{"compound": "α′-FeCo", "method": "BEEF-vdW", "magnetic moment per atom [Bohr magnetons per atom]": 2.30, "measured": "saturation moment per atom 2.5 μB (ordered CsCl type, 298 K, atomically ordered, approximate value)"}
{"compound": "La₁₅AuO₂₄", "space_group": "#2", "method": "r2SCAN", "magnetic moment per atom [Bohr magnetons per atom]": 0.00}